Relaxed structures from a DFT study of the reaction Sn (adatom) + Ga (top layer) → Sn (top layer) + Ga (adatom) (incorporation of an adatom) on clean GaAs(110)

They can include metastable forms and reference structures, such as a clean host or a free molecule. Learned potentials proposed many of the starting structures, and made any amorphous part.

A slab (As30Ga30H12Sn), relaxed in r2SCAN+rVV10 with the first 24 atoms held:
73
Lattice="11.9806 0 0 0 11.2954 0 0 0 25" pbc="T T F"
H 0 0.529 6.033
H 3.994 0.529 6.033
H 7.987 0.529 6.033
H 1.997 3.73 6
H 5.99 3.73 6
H 9.984 3.73 6
H 0 6.176 6.033
H 3.994 6.176 6.033
H 7.987 6.176 6.033
H 1.997 9.378 6
H 5.99 9.378 6
H 9.984 9.378 6
As 0 1.412 7.282
As 3.994 1.412 7.282
As 7.987 1.412 7.282
Ga 1.997 2.824 7.282
Ga 5.99 2.824 7.282
Ga 9.984 2.824 7.282
As 0 7.06 7.282
As 3.994 7.06 7.282
As 7.987 7.06 7.282
Ga 1.997 8.472 7.282
Ga 5.99 8.472 7.282
Ga 9.984 8.472 7.282
Ga 0 5.574 9.244
Ga 3.996 5.565 9.233
Ga 7.984 5.566 9.233
Ga 0 11.227 9.245
Ga 3.984 11.222 9.245
Ga 7.997 11.221 9.245
As 1.994 4.158 9.299
As 5.991 4.152 9.288
As 9.987 4.158 9.299
As 1.99 9.808 9.294
As 5.99 9.822 9.282
As 9.991 9.808 9.294
Ga 5.99 2.704 11.239
As 3.993 6.982 11.241
As 7.988 6.982 11.242
Ga 5.99 8.406 11.248
As 0.001 1.297 11.288
As 3.98 1.312 11.27
As 8 1.313 11.269
Ga 1.989 2.736 11.274
Ga 9.992 2.736 11.274
As 0 6.96 11.277
Ga 1.992 8.391 11.267
Ga 9.988 8.39 11.267
As 5.991 4.125 13.19
Ga 4.033 5.562 13.248
Ga 7.949 5.562 13.249
As 5.991 9.887 13.223
As 2.009 4.161 13.279
As 9.972 4.16 13.279
Ga 0 5.564 13.325
As 2.028 9.809 13.277
As 9.954 9.809 13.277
Ga 4 0.017 13.381
Ga 7.983 0.017 13.38
Ga 0.001 11.203 13.355
Ga 1.968 7.968 14.835
Ga 10.012 7.968 14.836
Ga 5.99 8.064 14.756
Ga 1.999 2.319 14.86
Ga 9.981 2.319 14.86
As 4.047 6.798 15.413
As 7.934 6.798 15.413
As 0 1.134 15.492
As 3.975 1.152 15.545
As 8.005 1.153 15.545
As 0 6.746 15.516
Sn 5.989 2.941 15.566
Ga 5.99 5.458 17.2

A slab (As30Ga30H12Sn), relaxed in r2SCAN+rVV10 with the first 24 atoms held:
73
Lattice="11.9806 0 0 0 11.2954 0 0 0 25" pbc="T T F"
H 0 0.529 6.033
H 3.994 0.529 6.033
H 7.987 0.529 6.033
H 1.997 3.73 6
H 5.99 3.73 6
H 9.984 3.73 6
H 0 6.176 6.033
H 3.994 6.176 6.033
H 7.987 6.176 6.033
H 1.997 9.378 6
H 5.99 9.378 6
H 9.984 9.378 6
As 0 1.412 7.282
As 3.994 1.412 7.282
As 7.987 1.412 7.282
Ga 1.997 2.824 7.282
Ga 5.99 2.824 7.282
Ga 9.984 2.824 7.282
As 0 7.06 7.282
As 3.994 7.06 7.282
As 7.987 7.06 7.282
Ga 1.997 8.472 7.282
Ga 5.99 8.472 7.282
Ga 9.984 8.472 7.282
Ga 0 5.578 9.247
Ga 3.99 5.565 9.235
Ga 7.991 5.564 9.235
Ga 0 11.229 9.247
Ga 3.988 11.216 9.234
Ga 7.993 11.216 9.234
As 1.99 4.159 9.3
As 5.99 4.163 9.292
As 9.991 4.159 9.3
As 1.987 9.805 9.297
As 5.99 9.807 9.287
As 9.993 9.805 9.296
As 7.986 1.349 11.227
As 3.995 1.35 11.226
Ga 5.99 8.321 11.208
As 0 1.325 11.281
Ga 1.994 2.753 11.287
Ga 5.991 2.769 11.283
Ga 9.986 2.753 11.286
As 0 6.921 11.304
As 3.968 6.95 11.261
As 8.014 6.951 11.26
Ga 1.982 8.377 11.264
Ga 10 8.377 11.264
As 2.022 9.826 13.248
As 5.991 9.795 13.157
As 9.958 9.826 13.247
Ga 4.028 11.265 13.241
Ga 7.952 11.266 13.245
As 2.04 4.127 13.336
As 9.94 4.127 13.335
As 5.991 4.181 13.26
Ga 0 11.198 13.305
Ga 0 5.524 13.386
Ga 4.037 5.628 13.353
Ga 7.944 5.629 13.351
Ga 2 7.995 14.82
Ga 9.981 7.996 14.82
Ga 1.956 2.249 14.895
Ga 10.019 2.249 14.895
Ga 5.991 8.17 15.003
As 4.105 1.178 15.382
As 7.876 1.172 15.387
As 11.979 1.012 15.539
As 0 6.814 15.491
As 4.003 6.849 15.507
As 7.978 6.849 15.507
Sn 5.993 3.127 15.722
Ga 5.975 10.648 16.097

A slab (As30Ga30H12Sn), relaxed in r2SCAN+rVV10 with the first 24 atoms held:
73
Lattice="11.9806 0 0 0 11.2954 0 0 0 25" pbc="T T F"
H 0 0.529 6.033
H 3.994 0.529 6.033
H 7.987 0.529 6.033
H 1.997 3.73 6
H 5.99 3.73 6
H 9.984 3.73 6
H 0 6.176 6.033
H 3.994 6.176 6.033
H 7.987 6.176 6.033
H 1.997 9.378 6
H 5.99 9.378 6
H 9.984 9.378 6
As 0 1.412 7.282
As 3.994 1.412 7.282
As 7.987 1.412 7.282
Ga 1.997 2.824 7.282
Ga 5.99 2.824 7.282
Ga 9.984 2.824 7.282
As 0 7.06 7.282
As 3.994 7.06 7.282
As 7.987 7.06 7.282
Ga 1.997 8.472 7.282
Ga 5.99 8.472 7.282
Ga 9.984 8.472 7.282
Ga 4.014 5.568 9.239
Ga 7.979 5.575 9.244
Ga 11.966 5.565 9.237
Ga 3.996 11.218 9.24
Ga 7.988 11.23 9.249
Ga 11.978 11.215 9.233
As 5.996 4.148 9.306
As 1.999 4.176 9.28
As 9.973 4.158 9.297
As 1.996 9.803 9.288
As 5.998 9.809 9.298
As 9.978 9.806 9.297
As 0 1.344 11.236
As 3.998 1.348 11.242
Ga 2 2.767 11.25
Ga 1.989 8.307 11.201
As 7.986 1.328 11.276
Ga 5.999 2.759 11.312
Ga 9.978 2.752 11.281
As 7.988 6.934 11.291
As 11.951 6.936 11.27
As 4.018 6.954 11.264
Ga 6.005 8.387 11.27
Ga 9.971 8.378 11.265
As 1.996 9.767 13.142
As 2.024 4.265 13.215
Ga 0.011 11.193 13.218
Ga 3.974 11.221 13.237
As 10.002 4.127 13.326
As 5.992 9.832 13.264
As 9.961 9.823 13.251
Ga 7.971 11.281 13.347
As 5.973 4.087 13.351
Ga 7.951 5.534 13.358
Ga 4.072 5.64 13.364
Ga 11.971 5.63 13.383
Ga 1.979 2.439 14.729
Ga 5.99 8.001 14.843
Ga 9.977 7.996 14.83
Ga 9.897 2.251 14.882
Ga 1.983 8.197 15.045
As 3.853 1.115 15.405
As 0.078 1.153 15.386
As 7.984 6.799 15.485
As 0 6.852 15.521
As 3.983 6.86 15.515
As 7.991 1.024 15.563
Sn 6.038 2.916 15.826
Ga 2.08 10.616 16.073

A slab (As30Ga30H12Sn), relaxed in r2SCAN+rVV10 with the first 24 atoms held:
73
Lattice="11.9806 0 0 0 11.2954 0 0 0 25" pbc="T T F"
H 0 0.529 6.033
H 3.994 0.529 6.033
H 7.987 0.529 6.033
H 1.997 3.73 6
H 5.99 3.73 6
H 9.984 3.73 6
H 0 6.176 6.033
H 3.994 6.176 6.033
H 7.987 6.176 6.033
H 1.997 9.378 6
H 5.99 9.378 6
H 9.984 9.378 6
As 0 1.412 7.282
As 3.994 1.412 7.282
As 7.987 1.412 7.282
Ga 1.997 2.824 7.282
Ga 5.99 2.824 7.282
Ga 9.984 2.824 7.282
As 0 7.06 7.282
As 3.994 7.06 7.282
As 7.987 7.06 7.282
Ga 1.997 8.472 7.282
Ga 5.99 8.472 7.282
Ga 9.984 8.472 7.282
Ga 0.006 5.57 9.242
Ga 3.991 5.57 9.239
Ga 7.986 5.563 9.226
Ga 0.005 11.227 9.249
Ga 3.986 11.223 9.249
Ga 7.989 11.216 9.235
As 1.998 4.152 9.3
As 5.987 4.156 9.293
As 9.988 4.158 9.297
As 1.994 9.806 9.298
As 5.984 9.815 9.289
As 9.992 9.814 9.287
As 7.992 7.006 11.214
As 0.003 1.303 11.29
As 3.987 1.305 11.286
As 7.986 1.31 11.251
Ga 1.994 2.732 11.277
Ga 5.982 2.713 11.25
Ga 9.989 2.718 11.259
As 0.013 6.956 11.275
As 3.981 6.969 11.263
Ga 1.995 8.409 11.288
Ga 5.969 8.396 11.256
Ga 10.015 8.393 11.252
As 5.994 4.133 13.212
Ga 7.975 5.563 13.18
As 9.985 9.825 13.247
As 9.972 4.129 13.253
As 2.003 4.16 13.276
Ga 4.017 5.57 13.3
Ga 11.966 5.559 13.325
As 5.988 9.823 13.262
As 2.006 9.853 13.296
Ga 7.983 11.262 13.314
Ga 4.016 0.003 13.399
Ga 11.97 11.277 13.399
Ga 1.998 7.983 14.814
Ga 5.902 7.977 14.805
Ga 10.067 7.988 14.79
Ga 1.986 2.361 14.896
Ga 9.939 2.464 15.077
As 7.993 6.826 15.349
As 8.029 1.021 15.475
Sn 6.077 2.823 15.536
As 3.969 6.746 15.493
As 0.019 6.763 15.498
As 3.968 1.168 15.578
As 11.966 1.197 15.552
Ga 8.348 4.325 16.329
